Simulation summary

formula	case	method	remark	result
H-covered Si(111)	reaction SiHCl3(g) + H* → SiHCl2* + HCl(g) (exchange with a surface group; the two bonds swap partners) at a surface Si atom, 1.15 nm² cell	RPBE//r²SCAN+rVV10	not checked against measurements	E_ads before reaction (negative = bound) 0.15 eV; reaction energy after byproduct desorption, relative to the separated reactants 0.97 eV; reaction energy from isolated reactants to adsorbed products (before desorption) 1.01 eV; ΔE for desorption of the volatile product -0.04 eV
a-SiO2 with an areal fluorine density of 4.1×10¹⁴ cm⁻²	ligand transfer F* + BCl3 → Cl* + BFCl2, which hands Cl to a top Si atom (originally bonded to 3 O and 1 F), surface area of 1.45 nm² per cell	ωB97M-V//r²SCAN+rVV10 with a CCSD(T) cluster correction	not checked against measurements; one patch of a glass that a learned potential made	reactant adsorption energy before reaction (negative means binding) -0.47 eV; reaction energy ΔE = E(separated products) − E(separated reactants) 0.01 eV; reaction energy from the separated reactants to the adsorbed products, before desorption -0.18 eV; desorption energy of the gaseous reaction product 0.18 eV
hydroxylated monoclinic HfO2(-111) with 2.3 terminal and 2.3 bridging OH/nm²	reaction OH* + CF3COOH → O2CCF3* + H2O (surface group's replacement), A = 1.31 nm² per surface cell	rev-vdW-DF2//r²SCAN+rVV10	not checked against measurements; a more strongly bound state lies off this path	reactant adsorption energy (negative if bound) -0.72 eV
clean InP(110)	etch step *InF + F2(g) → *InF-F + F (on 1 P) (F2 splitting its F-F bond; once the site has reacted with 1 F2), surface area of 1.47 nm² per cell	r²SCAN+rVV10	not checked against measurements	reactant adsorption energy before reaction (negative means binding) -0.24 eV; reaction energy relative to the separated reactants -6.00 eV
bare W(110)	reaction BH3 → BH2* + H* (dissociative adsorption), 1.13 nm² cell	RPBE//r²SCAN+rVV10	not checked against measurements	reactant adsorption energy (negative if bound) -2.60 eV; reaction energy from separated reactants to product -2.64 eV; ΔE_rxn from the separated reactants to the product, at the most favourable site found -2.87 eV
clean GaAs(110)	reaction HfCl4 → HfCl3* + Cl* (dissociative adsorption), A = 1.35 nm² per surface cell	rev-vdW-DF2//r²SCAN+rVV10	not checked against measurements	reactant adsorption energy (negative if bound) -0.88 eV; reaction energy from separated reactants to product -0.53 eV
Si0.5Ge0.5(100)-(2×1), with one F on each dimer atom	etch step (*Ge)(*GeF)(*Si)SiF + HF(g) → (*GeF)(*Si)SiF2 + *GeH (HF breaking the Si-Ge back bond), at the Si that starts bonded to F at 1.59, Si at 2.35, Ge at 2.39 and Ge at 2.47 Å, whose 2.39 Å bond breaks, 1.22 nm² cell	r²SCAN+rVV10	not checked against measurements; one random arrangement of the alloy	E_ads of the reactant (negative if bound) -0.57 eV; product energy relative to the separated reactants -0.67 eV
hydrogen-passivated silicon (001) 2×1 surface with one buried C atom just under the reaction site	reaction SiH4(g) + H* → SiH3* + H2(g) (exchange with a surface group; the molecule's Si atom gives one of its own H atoms to the leaving group, and takes the surface's) at a surface Si atom, A = 2.36 nm² per surface cell	HSE06-D3(BJ)//r²SCAN+rVV10	not checked against measurements	reactant adsorption energy (negative if bound) -0.30 eV; net reaction energy including product desorption, from separated reactants to separated products -0.23 eV; reaction energy from separated reactants to adsorbed products, before desorption -0.30 eV; energy cost of desorbing the gaseous product from the surface 0.06 eV
OH-covered a-Al2O3 with 7.2 OH nm⁻²	reaction O-H* + HfCl4 → O-HfCl3* + HCl (first ligand exchange), A = 1.11 nm² per surface cell	RPBE//r²SCAN+rVV10	not checked against measurements; one patch of a glass that a learned potential made; other bonds change too	reactant adsorption energy (negative if bound) -0.43 eV; net reaction energy including product desorption, from separated reactants to separated products 0.08 eV; reaction energy from separated reactants to adsorbed products, before desorption 0.17 eV; energy cost of desorbing the gaseous product from the surface -0.10 eV
clean Ge(001)-(2×1)	reaction SiH4(g) → SiH3* + H* (dissociative adsorption; SiH3 goes to the Sn atom and H to the Ge atom) at neighbouring atoms of two dimers in one row (bare Ge and bare Sn), A = 2.56 nm² per surface cell	r²SCAN+rVV10	not checked against measurements	reactant adsorption energy (negative if bound) -0.36 eV; reaction energy from separated reactants to product -0.95 eV
Ge(111) whose top-layer Ge atoms each carry one Cl	etch step (*Ge)3GeCl + H(g) → (*Ge)2GeHCl + *Ge• (H• breaking the Ge-Ge back bond), surface area of 1.25 nm² per cell	HSE06-D3(BJ)//r²SCAN+rVV10	not checked against measurements	reactant adsorption energy before reaction (negative means binding) -0.02 eV
hydroxylated hexagonal La2O3(0001) surface with 10.0 OH/nm²	reaction OH* + EtSH → SEt* + H2O (surface group's replacement), A = 1.20 nm² per surface cell	RPBE//r²SCAN+rVV10	not checked against measurements	reactant adsorption energy (negative if bound) 0.08 eV
Cu(111) surface, no adsorbates or surface termination groups	reaction BCl3 → BCl2* + Cl* (dissociative adsorption), A = 0.88 nm² per surface cell	rev-vdW-DF2//r²SCAN+rVV10	not checked against measurements	reactant adsorption energy (negative if bound) -0.34 eV; reaction energy from separated reactants to product -0.52 eV; ΔE_rxn from the separated reactants to the product, at the most favourable site found -0.62 eV
β-Si3N4 (10-10) surface with NH2 and NH densities of 4.5 and 4.5 nm⁻², respectively	reaction N-H* + Hf(NMe2)4 → N-Hf(NMe2)3* + HNMe2 (first ligand exchange), A = 1.32 nm² per surface cell	r²SCAN+rVV10	not checked against measurements	reactant adsorption energy (negative if bound) -1.11 eV; net reaction energy including product desorption, from separated reactants to separated products -0.77 eV; energy of reaction from isolated reactants to isolated products, at the best site identified -1.05 eV; reaction energy from separated reactants to adsorbed products, before desorption -1.54 eV; energy cost of desorbing the gaseous product from the surface 0.77 eV